First-principles data

HSE06 gives Se on Si's site next to interstitial O in diamond cubic Si in Fd-3m (charge +1, spin 1/2, about Cs symmetry, nucleus: Se with 4 Si at 2.43 to 2.59 Å, part of the defect, 2.59 Å from the atom with the most spin) (remark: probably depends on the cell's size; the isotropic part lacks core polarization; in a test radical the isotropic part was over 25% off the all-electron value) a Fermi contact hyperfine parameter a of ⁷⁷Se of 1546 MHz and a ⁷⁷Se anisotropic HFCC A_dip (A∥ = A_iso + 2A_dip) of -10.3 MHz.
PBEsol on HSE06 geometries gives a selenium-on-oxygen substitution in monoclinic zirconia (charge +1, spin 1/2, on the O site with 3 Zr at a mean 2.09 Å, about C1 symmetry, nucleus: Se with 2 O at 2.42 to 2.58 Å and 4 Zr at 2.52 to 2.95 Å, part of the defect and with the most spin) (remark: this charge is never the stable one; the isotropic part lacks core polarization; in a test radical the isotropic part was over 25% off the all-electron value) a Fermi contact hyperfine parameter a of ⁷⁷Se of 20.7 MHz and a ⁷⁷Se anisotropic HFCC A_dip (A∥ = A_iso + 2A_dip) of 280 MHz.